Calculated properties

We ran HSE06 on Fe substituting for Mn in B2 MnPd [Pm-3m] (1 in 16) and found that its DOS near E_F (about ±0.4 eV) is 0.411 states/eV per atom, its spin polarization near E_F is 9.08 % and its maximum site-projected spin moment is 4.542 μB.
We ran r2SCAN on a neutral vacancy on the Cl sublattice in HgMnRb₂Cl₆ [#148] (30-atom supercell, referenced to the pure elements) (remark: not the ground state) and found that its formation energy E_f is 2.10 eV.
When LaFe2AlO6 [Imm2] is calculated with PBEsol, the DOS near E_F (about ±0.2 eV) is 0.502 states/eV per atom, the spin polarization near E_F is -61.81 % and the maximum site-projected spin moment is 2.434 μB.
When a (001) film of NdTe (about 10 Å thick, with Mn for the outermost Nd) is calculated with PBEsol+SOC, the work function Φ is 4.52 eV.
We ran HSE06 on the (0001) surface of NpBr3 [P63/m] (4.4 Å film) and found that its maximum site-projected spin moment is 3.767 μB.
We ran r2SCAN+rVV10 on the (110) surface plane of CoCaNaH₆ [#216] (film thickness 9.8 Å) (remark: doubtful: it includes the strain energy of another functional's geometry) and found that its specific surface energy is 0.76 J/m^2.
We ran LDA on the (110) surface plane of CuNiYMg [#216] (film thickness 6.9 Å) (remark: doubtful: it includes the strain energy of another functional's geometry) and found that its specific surface energy is 1.52 J/m^2.
When a neutral vacancy on the Mo sublattice (next to 5 S and 1 Se) in ordered MoReS₃.₅Se₀.₅ [#6] (24-atom supercell, referenced to the pure elements) is calculated with HSE06+D3(BJ) (remark: doubtful: it includes the strain energy of another functional's geometry), the formation energy E_f is 4.98 eV.
We ran LDA on a neutral P vacancy (site 3 of 4) in Al5P4Sb [Cm] (30-atom cell, from the pure elements) (remark: doubtful: it includes the strain energy of another functional's geometry) and found that its formation energy E_f is 4.42 eV.
We ran r2SCAN on a Ca dopant on a Na site (site 2 of 2) in SnCdNa₂S₄ [#82] (1 in every 8 substituted) and found that its lattice parameter a is 6.379 angstrom, its c-axis lattice parameter is 10.69 angstrom, its avg. dopant–NN distance (4 neighbors) is 2.767 angstrom and its change in average atomic volume is 1.776 %.
When a 2D form of ScI₃ [#148] (layer count 2) is calculated with vdW-DF2, the ionization potential (IP) is 6.50 eV.
We ran r2SCAN on a Co dopant on a Ga site in GaZn₃O₄ [#121] (1 in every 4 substituted) and found that its DOS near E_F (about ±0.4 eV) is 0.117 states/eV per atom, its spin polarization near E_F is -28.50 %, its total spin magnetic moment of the cell is 2.905 μB and its maximum site-projected spin moment is 2.479 μB.
We ran evGW@r2SCAN on a N dopant on an O site (next to 1 Ge, 1 Hf and 1 Si) in HfGeSi₂O₈ [#35] (1 in every 16 substituted) and found that its calculated largest energy gap near the Fermi level is 3.321 eV and its calculated gap between the highest occupied and lowest unoccupied levels is 3.321 eV.
When the (110) surface of Pt3CuAl2 [P4/mmm] (8.0 Å film) is calculated with HSE12s+SOC, the calculated bandgap energy is 0.00 eV.
When the (001) surface of NiTa2O6 [P42/mnm] (18.0 Å film) is calculated with WC (remark: doubtful: it includes the strain energy of another functional's geometry), the specific surface energy is 2.62 J/m^2.
When AlCdAgTe₃ [#8] is calculated with r2SCAN+D4, the formation enthalpy is -0.44 eV atom⁻¹.